DFT results

## (101) surface of α-cristobalite SiO2 with 4.9 Q³ silanols/nm², band of the Si-O stretch of OH bonded to Hf and Si (one mode per cell) at the reacting site before the step O-Hf(OMe)3* + H2O → O-Hf(OH)(OMe)2* + MeOH (earlier: Hf(OMe)4 monomer binds at O-H and loses OMe as MeOH), 1.6 nm² cell
PBEsol results
remark: such values missed their lab check in r2SCAN+rVV10
harmonic frequency: 835 1/cm